According to r2SCAN, N7 Nb4 Ta3 (Amm2) has a cell length a of 2.880 Å, a cell parameter along the b axis of 2.946 Å and a cell length c of 35.73 Å.
According to LDA, Al2 Cu1 Ni1 (Cm) has a density of electronic states g(E) within roughly 0.4 eV on either side of the Fermi level of 0.533 states/eV per atom.
At the r2SCAN level, Ge3 Pd2 Sc2 (P2_1/m) shows a cell length a of 4.025 Å, a cell parameter along the b axis of 6.922 Å and a cell length c of 9.046 Å.
According to PBEsol, the (001) surface of Au8AgIn2 (Immm) (11.8 Å film) has a WF of 4.68 eV.
According to WC, the (110) surface of Au1 Mg2 Rh1 (P4/mmm) (11.4 Å film) (remark: doubtful: it includes the strain energy of another functional's geometry) has a specific surface energy of 1.49 J/m².
At the r2SCAN+D3(BJ) level, a substitutional Bi impurity at the Sb site (Bi_Sb) in As1 S3 Sb1 (Pnma) (1 in 8) shows an average distance from the dopant site to its 3 nearest neighbors of 2.654 Å.
According to HSE06, neutral Cu on the Ge site (Cu_Ge) in Cu1 Ge1 Ti1 (P6_3mc) (36-atom cell) has a density of electronic states g(E) within roughly 0.4 eV on either side of the Fermi level of 0.305 states/eV per atom.
According to PET-OMat-S (machine-learned potential), a neutral Sn vacancy (V_Sn) (site 1 of 3) in Ge1 Si10 Sn3 (R3m) (42-atom cell, from the pure elements) (remark: doubtful: a label or description may not fit the structure that was computed) has an E_f of 1.50 eV.
At the HSEsol+SOC level, a thin film exposing the (10-10) face of In2 Rh2 Sn1 (about 8 Å thick (on the ordered crystal's own axes), with Al for the outermost In) shows a calculated band-gap energy of 0.00 eV.
At the HSE06 level, a substitutional Bi impurity at the Zn site (Bi_Zn) in cubic spinel ZnGa2O4 (1 in 4) shows a calculated widest DOS gap near the Fermi level E_F of 2.677 eV and a calculated ε(lowest unoccupied) − ε(highest occupied) of 0.000 eV.
At the PBEsol level, Cs4Zn3CdAs4 (I-42m) shows a calculated density of 5.562 g/cm3, a nearest-neighbor distance averaged over all atoms of 2.892 Å, a cell length a of 6.282 Å, a cell length c of 17.25 Å, a mean Cd–neighbor distance (4 nearest neighbors) of 2.727 Å and a mean Zn–neighbor distance (4 nearest neighbors) of 2.625 Å.
At the LDA level, the (110) surface of In1 S1 Te1 (Cmcm) (11.3 Å film) shows a density of electronic states g(E) within roughly 0.2 eV on either side of the Fermi level of 0.259 states/eV per atom.
According to PBEsol, PdNi3B2 (Fmm2) (remark: without LO-TO splitting) has a highest Γ-point phonon frequency of 497 1/cm.
At the r2SCAN level, CaMg3Ti4O12 (Pm) shows a formation energy from the elements of -3.26 eV per atom.
According to PBEsol, Ag6 Eu2 Si6 Sr1 (Fmmm) has a mean Sr–neighbor distance (16 nearest neighbors) of 3.309 Å.
According to PET-OMAD-S (machine-learned potential), the (100) surface of Al1 I4 Na1 (I-4) (14.3 Å film) has a specific surface energy of 0.01 J/m².
According to HSE06, the (110) surface of Mg1 Pd2 Zr1 (Fm-3m) (11.4 Å film) has a WF of 3.84 eV.
At the HSE06 level, the (110) surface of Ba1 Zn2 (Imma) (10.5 Å film) shows a calculated band-gap energy of 0.00 eV.
At the PBEsol level, the (11-20) surface of ordered Cd0.6Hg0.4S0.4Te0.6 (R3m) (6.6 Å film) shows an electron affinity of 4.18 eV.
At the PBEsol level, La1 Mo1 N3 (P2_1/m) (remark: doubtful) shows a directionally averaged hole effective mass (harmonic mean) of 1.402 mₑ.
According to HSE06, the (010) surface of Ag1 Rh2 Zn3 (Cmmm) (6.3 Å film) has a WF of 4.65 eV.
At the PET-MAD-S 1.6 (machine-learned potential) level, La5 S4 Tl1 (I4/m) shows a B_0 of 74 GPa.
At the SG4 level, the (100) surface of Ga2 Mo1 Ti3 (Cmmm) (4.3 Å film) shows a calculated band-gap energy of 0.00 eV.
According to PBEsol, a neutral Ag vacancy (V_Ag) in Ag1 Al1 Cu2 (P4mm) (32-atom cell) has a density of electronic states g(E) within roughly 0.4 eV on either side of the Fermi level of 0.286 states/eV per atom.
According to r2SCAN+SOC, a neutral N interstitial in Ta8Mo (I4/mmm) (27-atom cell, from the pure elements) (remark: doubtful: it includes the strain energy of another functional's geometry) has an E_f of -2.89 eV.
According to HSE06, a substitutional Br impurity at the P site (Br_P) in chalcopyrite ZnSnP2 (5% Br) has a cell length a of 5.698 Å, a cell length c of 11.45 Å, an average distance from the dopant site to its 4 nearest neighbors of 2.832 Å and a ΔV/V (per-atom volumes) of 1.889 %.
At the PBEsol level, the (110) surface of Al5 Co4 Pd1 (P4/mmm) (7.9 Å film) shows a WF of 4.93 eV.
At the PET-OMAD-S (machine-learned potential) level, As1 Ca1 P2 (P-1) shows an isotropic shear modulus μ (Hill approximation) of 28.56 GPa, a VRH Young's modulus of 72.24 GPa, an isotropic Poisson ratio (VRH) of 0.265, a longitudinal acoustic velocity (polycrystalline average) of 5.029 km s⁻¹, a v_t (polycrystal) of 2.845 km s⁻¹ and an elastic-constant Debye temperature T_D of 342.4 K.
At the PBEsol level, BaSrCaRuO6 (F-43m) (remark: not the ground state) shows a density of electronic states g(E) within roughly 0.4 eV on either side of the Fermi level of 0.402 states/eV per atom, a spin polarization near the Fermi level of 54.71 %, a maximum zone-centre vibrational frequency of the computational cell of 779.0 1/cm and a largest atomic spin magnetic moment of 0.994 μ_B.
At the rev-vdW-DF2 level, Zr3CuAl3Ge2 (P-62m) shows a density of electronic states g(E) within roughly 0.4 eV on either side of the Fermi level of 0.367 states/eV per atom.
At the PBEsol level, a substitutional Bi impurity at the Sb site (Bi_Sb) in Pd2 Sb1 Te3 (P-3) (1 in 6) shows a substitution energy of 0.05 eV.
At the PBEsol level, a neutral Pd vacancy (V_Pd) (site 2 of 4) in Cr1 Pd9 Ta2 (P4/mmm) (24-atom cell) shows a density of electronic states g(E) within roughly 0.4 eV on either side of the Fermi level of 0.603 states/eV per atom, a spin polarization near the Fermi level of 41.04 %, a net μ_spin per cell of 8.333 μ_B and a largest atomic spin magnetic moment of 3.547 μ_B.